Simulation summary

## reaction of adsorbed MoO<sub>2</sub>Br<sub>2</sub> with adsorbed AlH<sub>2</sub> to form adsorbed AlH<sub>2</sub>Br and MoO<sub>2</sub>Br on Mo(110)
r²SCAN+rVV10//rev-vdW-DF2 results
remark: this method puts whole depositions too far uphill
reaction energy (each species adsorbed separately): 0.17 eV

## formation of adsorbed 1,5-cyclooctadiene and H* from cyclo[CH<sub>2</sub>CH<sub>2</sub>CH<sub>2</sub>CHCH<sub>2</sub>CH<sub>2</sub>CHCH]* on Ru(0001), cod: 1,5-cyclooctadiene
RPBE//rev-vdW-DF2 results
remark: not checked against measurements
reaction energy (each species adsorbed separately): -0.17 eV